## Al2TeSe4 [I4/m]
Boltzmann equation in r2SCAN+rVV10 results
coherence fraction κ$_C$/(κ$_P$ + κ$_C$) at 300 K from r2SCAN BTE calculations: 1.75 %
max/min LTC anisotropy at 300 K (DFT-r2SCAN + BTE): 1.56
lowest principal lattice thermal conductivity at 300 K from the phonon Boltzmann equation with r2SCAN force constants: 4.13 W/m-K
average relative linewidth ⟨Γ/ω⟩ at 300 K from the r2SCAN phonon Boltzmann equation: 1.14 %
isotropic average of the lattice thermal conductivity tensor at 300 K (Boltzmann transport, r2SCAN meta-GGA): 4.90 W/m-K

## Sc$_3$InS$_6$ [R3]
Boltzmann equation in r2SCAN results
coherence fraction κ$_C$/(κ$_P$ + κ$_C$) at 300 K from r2SCAN BTE calculations: 10.00 %
max/min LTC anisotropy at 300 K (DFT-r2SCAN + BTE): 1.14
lowest principal lattice thermal conductivity at 300 K from the phonon Boltzmann equation with r2SCAN force constants: 2.75 W/m-K
average relative linewidth ⟨Γ/ω⟩ at 300 K from the r2SCAN phonon Boltzmann equation: 2.30 %
avg. lattice thermal conductivity (LTC) at 300 K with the r2SCAN meta-GGA: 2.88 W/m-K

## RbMoSbO6 [Ima2]
Boltzmann equation in r2SCAN results
coherence fraction κ$_C$/(κ$_P$ + κ$_C$) at 300 K from r2SCAN BTE calculations: 20.61 %
max/min LTC anisotropy at 300 K (DFT-r2SCAN + BTE): 1.42
lowest principal lattice thermal conductivity at 300 K from the phonon Boltzmann equation with r2SCAN force constants: 1.71 W/m-K
average relative linewidth ⟨Γ/ω⟩ at 300 K from the r2SCAN phonon Boltzmann equation: 2.46 %
isotropic average of the lattice thermal conductivity tensor at 300 K (Boltzmann transport, r2SCAN meta-GGA): 2.03 W/m-K

## Sr3TaSb3O [Pnma]
Boltzmann equation in r2SCAN+rVV10 results
coherence fraction κ$_C$/(κ$_P$ + κ$_C$) at 300 K from r2SCAN BTE calculations: 5.07 %
average relative linewidth ⟨Γ/ω⟩ at 300 K from the r2SCAN phonon Boltzmann equation: 1.55 %

## Li$_2$SrGeTe$_4$ [I$\bar{4}$2m]
Boltzmann equation in r2SCAN+rVV10 results
coherence fraction κ$_C$/(κ$_P$ + κ$_C$) at 300 K from r2SCAN BTE calculations: 6.79 %
max/min LTC anisotropy at 300 K (DFT-r2SCAN + BTE): 1.23
lowest principal lattice thermal conductivity at 300 K from the phonon Boltzmann equation with r2SCAN force constants: 1.12 W/m-K
average relative linewidth ⟨Γ/ω⟩ at 300 K from the r2SCAN phonon Boltzmann equation: 2.78 %
isotropic average of the lattice thermal conductivity tensor at 300 K (Boltzmann transport, r2SCAN meta-GGA): 1.30 W/m-K

## MgSnO$_3$ [R3c]
Boltzmann equation in r2SCAN results
coherence fraction κ$_C$/(κ$_P$ + κ$_C$) at 300 K from r2SCAN BTE calculations: 1.00 %
max/min LTC anisotropy at 300 K (DFT-r2SCAN + BTE): 1.24
lowest principal lattice thermal conductivity at 300 K from the phonon Boltzmann equation with r2SCAN force constants: 16.54 W/m-K
average relative linewidth ⟨Γ/ω⟩ at 300 K from the r2SCAN phonon Boltzmann equation: 1.00 %
avg. lattice thermal conductivity (LTC) at 300 K with the r2SCAN meta-GGA: 17.86 W/m-K
observed: MgSnO3 (phase not stated): thermal conductivity 0.0761 W/(cm K) (317.3 K, bulk density 5.18 g/cm3, water absorption 0.26%)

## Sr5Bi2O2 [P4/mmm]
Boltzmann equation in r2SCAN results
coherence fraction κ$_C$/(κ$_P$ + κ$_C$) at 300 K from r2SCAN BTE calculations: 7.69 %
max/min LTC anisotropy at 300 K (DFT-r2SCAN + BTE): 1.18
lowest principal lattice thermal conductivity at 300 K from the phonon Boltzmann equation with r2SCAN force constants: 1.93 W/m-K
average relative linewidth ⟨Γ/ω⟩ at 300 K from the r2SCAN phonon Boltzmann equation: 4.80 %
isotropic average of the lattice thermal conductivity tensor at 300 K (Boltzmann transport, r2SCAN meta-GGA): 2.16 W/m-K

## BaCu$_2$SnS$_4$ [P3$_1$21]
Boltzmann equation in r2SCAN results
coherence fraction κ$_C$/(κ$_P$ + κ$_C$) at 300 K from r2SCAN BTE calculations: 10.40 %
max/min LTC anisotropy at 300 K (DFT-r2SCAN + BTE): 1.04
lowest principal lattice thermal conductivity at 300 K from the phonon Boltzmann equation with r2SCAN force constants: 1.82 W/m-K
mean relative phonon linewidth at 300 K (r2SCAN): 4.2 %
avg. lattice thermal conductivity (LTC) at 300 K with the r2SCAN meta-GGA: 1.87 W/m-K

## NaGe$_3$SbTe$_5$ [R3m]
Boltzmann equation in r2SCAN+rVV10 results
coherence fraction κ$_C$/(κ$_P$ + κ$_C$) at 300 K from r2SCAN BTE calculations: 27.72 %
max/min LTC anisotropy at 300 K (DFT-r2SCAN + BTE): 2.03
lowest principal lattice thermal conductivity at 300 K from the phonon Boltzmann equation with r2SCAN force constants: 0.63 W/m-K
average relative linewidth ⟨Γ/ω⟩ at 300 K from the r2SCAN phonon Boltzmann equation: 3.87 %
mean phonon thermal conductivity κ$_{ph}$ at 300 K calculated using r2SCAN with van der Waals corrections: 1.05 W/m-K